First-principles data

V9Te2Se6 in P1; DFT-LDA (remark: doubtful: it includes the strain energy of another functional's geometry); mixing enthalpy with respect to P1 V9Se8 and P1 V9Te8: 22.39 meV/atom